Calculated properties

(10-10)-oriented AuBi surface in P63/mmc, #194, 7.9 Å slab / DFT (r2SCAN) (remark: doubtful) / DOS within ~0.2 eV of E_F 0.295 states/eV per atom
BaFeP in P4/nmm, (100) surface, 5.7 Å film / hybrid DFT (HSE06) / DOS within ~0.2 eV of E_F 0.400 states/eV per atom / spin polarization near the Fermi level -30.55 % / maximum site-projected spin moment 3.168 Bohr magnetons
(100)-oriented Sr4Au2N surface in I4/mmm, #139, 12.6 Å slab / rev-vdW-DF2 / DOS within ~0.2 eV of E_F 0.501 states/eV per atom
(100)-oriented HfZrAg surface in P4/nmm, #129, 6.2 Å slab / hybrid DFT (HSE06) / DOS within ~0.2 eV of E_F 0.685 states/eV per atom
Mg3Sc4Ru in P4/mmm, (110) surface, 9.1 Å film / DFT-PBEsol / DOS within ~0.2 eV of E_F 1.182 states/eV per atom
Mn3Ga2Al2 in C2/m, #12 / hybrid DFT (HSE06) / DOS within ~0.2 eV of E_F 0.364 states/eV per atom / spin polarization near the Fermi level -38.43 % / maximum site-projected spin moment 3.626 Bohr magnetons
ScHfNi, (001)-oriented slab, ≈8-Å-thick layer with the outermost Sc substituted by Si, indices in the ordered crystal's lattice basis / DFT-PBEsol (remark: doubtful: the average over energy may be far from the value at the Fermi level itself, and can even change the other way) / DOS within ~0.2 eV of E_F 0.831 states/eV per atom
(110)-oriented V8Au surface in I4/mmm, #139, 18.8 Å slab / HISS / DOS within ~0.2 eV of E_F 0.702 states/eV per atom
V3W5 in P4/mmm, (110) surface, 10.9 Å film / r2SCAN+SOC / DOS within ~0.2 eV of E_F 0.678 states/eV per atom
TiNb2Ru3 in P-3m1, (10-10) surface, 15.2 Å film / hybrid DFT (HSE06) (remark: doubtful: the cells may differ in a second way, such as a distortion that only some of them made, so their differences needn't come from the stated change) / DOS within ~0.2 eV of E_F 0.564 states/eV per atom
(110)-oriented Ca2BiAs surface in P4/mmm, #123, 10.0 Å slab / HSEsol (remark: doubtful) / DOS within ~0.2 eV of E_F 0.643 states/eV per atom
(110)-oriented InAu2Sb surface in P4/mmm, #123, 11.2 Å slab / rev-vdW-DF2 / DOS within ~0.2 eV of E_F 0.406 states/eV per atom
(0001)-oriented Ir surface in P63/mmc, #194, 4.4 Å slab / hybrid DFT (HSE06) / DOS within ~0.2 eV of E_F 0.968 states/eV per atom
RuCo4Ni in Amm2, #38 / DFT (r2SCAN) / DOS within ~0.2 eV of E_F 0.860 states/eV per atom / spin polarization near the Fermi level -43.69 % / maximum site-projected spin moment 1.991 Bohr magnetons
Y4RuPt3 in P4/mmm, (110) surface, 12.1 Å film / DFT-PBEsol / DOS within ~0.2 eV of E_F 0.598 states/eV per atom
IrNi3 in P4/mmm, (110) surface, 7.3 Å film / DFT (LDA) / DOS within ~0.2 eV of E_F 1.915 states/eV per atom / spin polarization near the Fermi level -34.13 % / maximum site-projected spin moment 0.641 Bohr magnetons
(11-20)-oriented ordered AlP0.5As0.5 surface in P-6m2, #187, 5.5 Å slab / DFT (LDA) (remark: doubtful) / DOS within ~0.2 eV of E_F 0.201 states/eV per atom
(100)-oriented Ta4W4Mo3 surface in C2/m, #12, 14.3 Å slab / HISS / DOS within ~0.2 eV of E_F 0.595 states/eV per atom
Mg8AuAl2 in Immm, (001) surface, 7.1 Å film / BEEF-vdW (remark: doubtful) / DOS within ~0.2 eV of E_F 0.553 states/eV per atom
(10-10)-oriented Nb5Mo4 surface in P-3m1, #164, 7.8 Å slab / DFT-PBEsol / DOS within ~0.2 eV of E_F 0.902 states/eV per atom
(101)-oriented YbPb surface in P4/mmm, #123, 11.0 Å slab / hybrid DFT (HSE06) / DOS within ~0.2 eV of E_F 0.456 states/eV per atom
(100)-oriented SrPd2Sb surface in Pnma, #62, 11.6 Å slab / TM / DOS within ~0.2 eV of E_F 0.563 states/eV per atom
(11-20)-oriented Hf3ZrN3 surface in R3m, #160, 4.8 Å slab / DFT (r2SCAN) (remark: doubtful: the average over energy may be far from the value at the Fermi level itself, and can even change the other way) / DOS within ~0.2 eV of E_F 0.595 states/eV per atom
(100)-oriented SrInP surface in Pnma, #62, 14.8 Å slab / DFT-PBEsol / DOS within ~0.2 eV of E_F 0.419 states/eV per atom
PdBiTe in P213, (001) surface, 10.0 Å film / r2SCAN+SOC / DOS within ~0.2 eV of E_F 0.451 states/eV per atom
Gd2Tl in P63/mmc, (11-20) surface, 5.4 Å film / hybrid DFT (HSE06) / DOS within ~0.2 eV of E_F 0.591 states/eV per atom / spin polarization near the Fermi level -0.73 %
LaZnGa3, (100)-oriented slab, roughly 9 Å in thickness, outermost Ga sites occupied by In / DFT-PBEsol (remark: doubtful) / DOS within ~0.2 eV of E_F 0.380 states/eV per atom
Ba2Sc2Sb2P in I4/mmm / hybrid DFT (HSE06) / DOS within ~0.2 eV of E_F 0.737 states/eV per atom
(100)-oriented PdNi4 surface in C2/m, #12, 7.2 Å slab / PBEsol+SOC / DOS within ~0.2 eV of E_F 1.738 states/eV per atom / maximum site-projected spin moment 0.746 Bohr magnetons / largest magnitude of the atomic orbital moment μ_L 0.098 Bohr magnetons
(001)-oriented Ba3Pd2Zn4 surface in C2/m, #12, 8.8 Å slab / DFT-PBEsol (remark: doubtful) / DOS within ~0.2 eV of E_F 0.726 states/eV per atom
RbPdF6 in R-3m, #166 / HSE03 (remark: doubtful: the cells may be in different spin or electronic states, so their differences needn't come from the stated change) / DOS within ~0.2 eV of E_F 0.839 states/eV per atom
(110)-oriented TaWSi4 surface in P4/mmm, #123, 9.1 Å slab / DFT (r2SCAN) / DOS within ~0.2 eV of E_F 0.570 states/eV per atom